AgH2OCl (Pmma)
functional: MGGAC
electron effective mass m*: 0.40 m0

LiAg2TaSe4 (I-4), uniaxial [100] strain of -4.5%, laterally clamped
functional: SG4
remark: doubtful
electron effective mass m*: 0.75 m0

C8H9NOTe (P-1), at 1.5 GPa
functional: rVV10
electron effective mass m*: 2.39 m0

C6H6N2O2Te (P-1), under 1 GPa
functional: rVV10
electron effective mass m*: 2.11 m0

BaBiSbO6 (P312), lattice parameters set to BaBiAsO6 values
functional: mBJ
electron effective mass m*: 0.82 m0

γ-TaNO, under +1.5% shear between [100] and [010]
functional: r²SCAN
remark: doubtful
electron effective mass m*: 1.19 m0

CsRbSn2O3 (R-3m), under +2.4% shear between [1-100] and [0001]
functional: PBEsol
remark: doubtful: the result may have an error that comes from the set-up or the analysis
electron effective mass m*: 0.28 m0

Cd4MgS4Te (Imm2)
functional: WC
electron effective mass m*: 0.12 m0

Ga7AlN8 (Cm), at 8 GPa
functional: mBJ
electron effective mass m*: 0.27 m0

Al3BP4 (R3m)
functional: HSE06
electron effective mass m*: 0.35 m0

InAl2Ga2Sb5 (Cm), Cm order
functional: PBEsol
electron effective mass m*: 0.03 m0

TeSe3O (P1), (001)-plane biaxial strain: +3%
functional: TASK
remark: doubtful
electron effective mass m*: 1.12 m0

InSbF6 (R-3), lattice parameters set to InAsF6 values
functional: AM05
electron effective mass m*: 0.89 m0

CAsF5N2OTe2 (P21/c)
functional: N12
electron effective mass m*: 3.89 m0

MgSbF5 (Immm)
functional: v2-sregTM
remark: doubtful
electron effective mass m*: 0.84 m0

silver tetracyanoborate (AgBC4N4) (P-43m), -0.8% [001] uniaxial strain
functional: HSE06
electron effective mass m*: 2.37 m0

PZT 50/50 (Pb2ZrTiO6) (Pmm2), (001)-plane biaxial strain: +1.5%
functional: PBEsol
remark: doubtful
electron effective mass m*: 1.04 m0

KH2PO3S (Cm)
functional: LAK
electron effective mass m*: 0.44 m0

SnHg3S4 (P-43m)
functional: HSE06
remark: doubtful
electron effective mass m*: 0.63 m0

Ruddlesden-Popper strontium orthostannate (I4/mmm)
functional: MVS
electron effective mass m*: 0.37 m0

BaMg2P2 (I4/mmm)
functional: HSE06
electron effective mass m*: 0.30 m0

C5H13N3O3 (P-1), -1% biaxial strain in the (001) plane
functional: rVV10
remark: doubtful: the cell isn't fully relaxed
electron effective mass m*: 8.44 m0

K2ZrTiO6 (Cm), +0.8% [100] uniaxial strain
functional: r2SCAN+rVV10
electron effective mass m*: 1.64 m0

BaSrZr3O8 (Cm)
functional: r2SCAN+rVV10
electron effective mass m*: 1.74 m0